r2SCAN+D3(BJ) run on monoclinic Hf₃Zr₂S₈Te₂ in #8 finished: formation energy from the elements = -1.70 eV/atom
DFT (LDA) run on MgHgSe2 in Cm, (010) surface, 4.3 Å film (remark: doubtful: it includes the strain energy of another functional's geometry) finished: surface energy γ = 0.42 J m-2
hybrid DFT (HSE06) run on orthorhombic Ga₂AlP₂Sb in #44, (100) surface, 8.0 Å film finished: average nearest-neighbour interatomic distance = 2.392 Å, extent of the slab's atomic coordinates along the surface normal = 6.955 Å, shortest interatomic distance d_min = 2.327 Å
DFT (r2SCAN) run on orthorhombic FrZnI₃ in #36, (010) surface, 14.7 Å film finished: electron affinity = 2.53 eV
DFT (LDA) run on hexagonal Ti₄C₃Sb in #194, P substitutional on C (site 1 of 2), 16.7% P finished: DOS within ~0.4 eV of EF = 0.464 states/eV per atom
hybrid DFT (HSE06) run on YS, (001) film, about 11 Å thick, with Lu for the outermost Y (remark: doubtful: this k-mesh is coarse for a metal) finished: work function Φ = 2.11 eV
DFT (r2SCAN) run on Y4HfN5 in I4/m, S substituting for N (next to 2 Hf and 4 Y), 1 in 15 finished: unit-cell parameter a = 7.681 Å, cell parameter along the c axis = 4.854 Å, average distance from the dopant site to its 6 nearest neighbors = 2.595 Å, relative change in volume per atom = 3.115 %
hybrid DFT (HSE06) run on monoclinic Sc₂Rh₄ZnGe in #12 finished: theoretical band-gap energy = 0.00 eV
r2SCAN+SOC run on tetragonal Pt₃Cu₂ in #83 finished: DOS within ~0.4 eV of EF = 0.862 states/eV per atom
r2SCAN+SOC run on hexagonal HfTiSi in #189, (101̄0) surface, 18.0 Å film finished: DOS within ~0.2 eV of EF = 0.713 states/eV per atom
HSE12s run on orthorhombic LuFeO₃, (100) surface, 11.0 Å film (remark: doubtful: it includes the strain energy of another functional's geometry) finished: surface energy γ = 1.39 J m-2
rev-vdW-DF2 run on rhombohedral CdCl₂ in #166, sheet, 1 layer finished: electron affinity = 4.29 eV
hybrid DFT (HSE06) run on K2Zn3O4 in C2/c, S substituting for O (site 1 of 2), 1 in 16 finished: theoretical largest spacing between adjacent energy levels near the Fermi level = 3.104 eV, theoretical gap between the highest occupied and lowest unoccupied levels = 3.104 eV
hybrid DFT (HSE06) run on cubic TiRuAl₂ in #216, neutral antisite Ti on the Ru sublattice, 32-atom cell, from the pure elements (remark: doubtful: it includes the strain energy of another functional's geometry) finished: defect formation enthalpy ΔHf = 2.82 eV
DFT (PBEsol) run on tetragonal BeAg₂SiSe₄ in #82 finished: second-order elastic constant C33 = 75.80 GPa, second-order elastic constant C44 = 21.18 GPa, highest zone-center phonon frequency of the computed cell = 477.4 1/cm, 50th-percentile optical transition energy = 4.636 eV, VRH Poisson's ratio = 0.362, longitudinal wave velocity of the polycrystalline aggregate = 4.134 km/s
hybrid DFT (HSE06) run on orthorhombic Ba₆Mg₂In in #69, neutral Ba vacancy (next to 9 Ba, 2 In and 2 Mg), 27-atom cell finished: DOS within ~0.4 eV of EF = 0.934 states/eV per atom